DFT results

When NiBe6O8 [Fm-3m, #225] is calculated with HSE06, the polycrystalline longitudinal elastic wave velocity v_l is 10.15 km/s, the transverse elastic wave velocity in the polycrystal is 5.886 km/s and the elastic Debye temperature θ_D is 1038 K.
We ran PBEsol on Cd substituting for Al (next to 8 Al and 2 Ga) in AlGa [Amm2] (1 in 15) and found that its substitution energy is 0.26 eV.
We ran HSE06 on NiPtRhW(100) surface [I-4m2, #119] (t_film = 5.7 Å) and found that its theoretical electronic band gap is 0.00 eV.
When Ga2NiRhLa [P4/nmm, #129] is calculated with PBEsol, the formation energy per atom is -0.71 eV atom⁻¹.
We ran HSE06 on VY2AsO8(100) surface [I-4m2, #119] (t_film = 3.5 Å) and found that its theoretical electronic band gap is 5.32 eV.
We ran HSE06 on AlAg2BaSe4(100) surface [I222, #23] (t_film = 10.4 Å) (remark: doubtful: it includes the strain energy of another functional's geometry) and found that its γ_surf is 0.32 J m⁻².
When Ni3CuScLa [P3m1, #156] is calculated with PBEsol, the formation energy per atom is -0.28 eV atom⁻¹.
We ran PBEsol on Rh2BaGeP [I4mm, #107] (remark: without LO-TO splitting) and found that its ω_max(Γ) is 351 cm^-1.
When Zn2Cu2Au2Pd [C2/m, #12] is calculated with PET-OMAD-S (machine-learned potential) (remark: without LO-TO splitting), the ω_max(Γ) is 193 cm^-1.
We ran HSE06 on Co8ZrSc3 [R3m, #160] (remark: doubtful: the cells may be in different spin or electronic states, so their differences needn't come from the stated change) and found that its DOS within ~0.4 eV of E_F is 0.749 states/eV per atom.
We ran r²SCAN on the Zr_Mo defect in A15 SnMo3 (1-in-24 replacement) and found that its length of lattice vector a is 5.112 Å, its average bond length at the dopant site (14 nearest neighbors) is 2.995 Å and its volume change per atom is 1.068 %.
We ran SevenNet-0 (machine-learned potential) on the Cl_O defect in Y3O [R-3c, #167] (1-in-8 replacement) and found that its substitution energy is 3.66 eV.
When ZnRu4Ni2Hf [Amm2, #38] is calculated with HSE06, the transverse elastic wave velocity in the polycrystal is 2.562 km/s and the elastic Debye temperature θ_D is 358.8 K.
When Ta2NbMo2S10 [Cm] is calculated with rVV10, the formation energy per atom is -1.08 eV atom⁻¹.
We ran HSE06 on SrCl4 [P-1, #2] and found that its atomic volume is 31.5 Å³/atom.
When BiNiTe(100) surface [Pmn21, #31] (t_film = 11.9 Å) is calculated with r²SCAN, the WF is 4.62 eV.